## amorphous gallium zinc oxide with an atomic Ga:Zn ratio of 1:1, O atom (bonded to 2 Ga and 1 Zn; 3.81 Å from the defect) at interstitial H (charge +1; as a hydroxyl; nearest metals Zn at 2.4 Å, Zn at 2.5 Å, Zn at 2.5 Å, Ga at 3.0 Å and Zn at 3.0 Å)
r²SCAN results
remark: such values missed their lab check; a learned potential made the glass
quadrupole coupling C_Q of ¹⁷O: 5.02 MHz
field-gradient asymmetry η: 0.62

## In-Ga-Zn oxide (amorphous, 1:4:1 metal atomic ratio), O atom (bonded to 1 In, 2 Ga and 1 Zn; 3.52 Å from the defect) at interstitial H (charge +1; as a hydroxyl; nearest metals Ga at 2.4 Å, Ga at 2.4 Å, Ga at 2.8 Å, Zn at 3.0 Å and Ga at 3.1 Å)
HSE06 on r2SCAN geometries results
remark: such values missed their lab check; a learned potential made the glass; the sign means little, as η is near 1
quadrupole coupling C_Q of ¹⁷O: 4.14 MHz

## amorphous indium zinc oxide with an atomic In:Zn ratio of 2:1, O atom (bonded to 3 In; 3.76 Å from the defect) at an O vacancy holding one H (charge +1; as H on metal; the missing O was bonded to 3 In; nearest metals In at 2.0 Å, In at 2.3 Å, In at 2.4 Å, In at 3.1 Å and In at 3.2 Å)
HSE06 on r2SCAN geometries results
remark: such values missed their lab check; a learned potential made the glass; the structure isn't a minimum in HSE06
quadrupole coupling C_Q of ¹⁷O: 6.11 MHz

## amorphous indium zinc oxide with an atomic In:Zn ratio of 5:1, O atom (bonded to 4 In at 2.09 to 2.24 Å), defect-free, quenched sample 7
HSE06 on r2SCAN geometries results
remark: such values missed their lab check; a learned potential made the glass
quadrupole coupling C_Q of ¹⁷O: 3.43 MHz

## amorphous gallium zinc oxide with an atomic Ga:Zn ratio of 2:1, O atom (bonded to 2 Ga and 1 Zn; 3.11 Å from the defect) at interstitial H (charge +1; as a hydroxyl; nearest metals Zn at 2.3 Å, Ga at 2.4 Å, Zn at 2.8 Å, Ga at 3.0 Å and Ga at 3.1 Å)
HSE06 on r2SCAN geometries results
remark: such values missed their lab check; a learned potential made the glass
quadrupole coupling C_Q of ¹⁷O: 5.51 MHz

## amorphous In-Ga-Zn oxide (In:Ga:Zn = 4:1:1), O atom (bonded to 3 In; 3.94 Å from the defect) at interstitial H (charge -1; as H on metal; nearest metals Zn at 1.8 Å, In at 1.8 Å, Zn at 3.2 Å, Ga at 3.4 Å and Ga at 3.7 Å)
LAK on r2SCAN geometries results
remark: such values missed their lab check; a learned potential made the glass; usually not the lowest form at this charge; includes a lasting rearrangement of the glass
quadrupole coupling C_Q of ¹⁷O: 3.70 MHz

## amorphous Ga2O3, O atom (bonded to 3 Ga; 3.26 Å from the defect) at interstitial H (charge -1; as a hydroxyl; nearest metals Ga at 2.4 Å, Ga at 2.5 Å, Ga at 2.6 Å, Ga at 2.6 Å and Ga at 2.9 Å)
HSE06 on r2SCAN geometries results
remark: such values missed their lab check; a learned potential made the glass; metals trap two of the electrons; includes a lasting rearrangement of the glass
quadrupole coupling C_Q of ¹⁷O: 4.09 MHz

## amorphous gallium zinc oxide with an atomic Ga:Zn ratio of 1:2, O atom (bonded to 1 Ga and 3 Zn; 3.37 Å from the defect) at an O vacancy holding two H (charge +2; as one H on metal and a hydroxyl; the missing O was bonded to 2 Ga and 1 Zn; nearest metals Ga at 1.9 Å, Ga at 1.9 Å, Ga at 2.9 Å, Zn at 3.0 Å and Zn at 3.3 Å)
LAK on r2SCAN geometries results
remark: such values missed their lab check; a learned potential made the glass
quadrupole coupling C_Q of ¹⁷O: -2.13 MHz

## amorphous gallium zinc oxide with an atomic Ga:Zn ratio of 5:1, O atom (bonded to 3 Ga; to 2 Ga and 1 Zn without the defect; 2.67 Å from the defect) at interstitial H (charge -1; as H on metal; nearest metals Ga at 1.5 Å, Zn at 2.2 Å, Ga at 2.7 Å, Ga at 3.0 Å and Ga at 3.3 Å)
HSE06 on r2SCAN geometries results
remark: such values missed their lab check; a learned potential made the glass; usually not the lowest form at this charge; includes a lasting rearrangement of the glass; the sign means little, as η is near 1
quadrupole coupling C_Q of ¹⁷O: 5.33 MHz

## amorphous indium gallium oxide with an atomic In:Ga ratio of 1:5, O atom (bonded to 1 In and 2 Ga at 1.81 to 2.10 Å), defect-free, quenched sample 6
HSE06 on r2SCAN geometries results
remark: such values missed their lab check; a learned potential made the glass
quadrupole coupling C_Q of ¹⁷O: 5.21 MHz

## In-Ga-Zn oxide (amorphous, 3:1:1 metal atomic ratio), O atom (bonded to 2 In, 1 Ga and 1 Zn at 1.94 to 2.27 Å), defect-free, quenched sample 7
HSE06 on r2SCAN geometries results
remark: such values missed their lab check; a learned potential made the glass; the sign means little, as η is near 1
quadrupole coupling C_Q of ¹⁷O: 2.12 MHz

## amorphous In2O3, O atom (bonded to 3 In; 2.93 Å from the defect) at an O vacancy holding one H (charge +1; as H on metal; the missing O was bonded to 3 In; nearest metals In at 2.1 Å, In at 2.2 Å, In at 2.3 Å, In at 3.1 Å and In at 3.2 Å)
LAK on r2SCAN geometries results
remark: such values missed their lab check; a learned potential made the glass
quadrupole coupling C_Q of ¹⁷O: 5.14 MHz